DFT results

Formula; Space group; Functional; Voigt–Reuss–Hill shear modulus [GPa]; Young's modulus (Voigt–Reuss–Hill average) [GPa]; Total-energy difference E − E_I4/mmm [meV per atom]; νH; Longitudinal wave velocity of the polycrystalline aggregate [km/s]; Transverse sound velocity vt of the polycrystalline aggregate [km/s]
Pt2CuZn; Pmmm; PET-OMAD-S (machine-learned potential); 63.41; 171.6; 10.51; 0.353; 4.193; 1.999